First-principles data

compound; space group; case; functional; remark; result
reaction W((CH3)3CN)2* → W(CH3C(CH2)(CH3)N)((CH3)3CN)* + H* on W(110); -; -; rev-vdW-DF2; -; "C-H bond length in the transition state (breaking bond) 1.41 Å; imaginary frequency of the transition state (magnitude, rigid slab) 1014 1/cm; net Bader charge of the adsorbate at the transition state -1.91 e; ZPE correction to the forward barrier -0.20 eV"
β-Si3N4; P63/m; Ge on N's site, charge -2, spin 1/2, on the N site with 3 Si at a mean 1.74 Å, about Cs symmetry, nucleus: N with 3 Si at 1.74 to 1.75 Å, 2.67 Å from the atom with the most spin; r²SCAN on HSE06 geometries; "this charge is never the stable one; in a test radical the isotropic part was over 25% off the all-electron value"; "¹⁴N Fermi contact hyperfine constant 3.57 MHz; nitrogen-14 anisotropic hyperfine parameter (A∥ − a)/2 1.03 MHz"